Computed values

gaseous VH⁺, quartet, cation of: vanadium monohydride by ωB97X-D3(BJ) => V-H internuclear distance 1.630 Å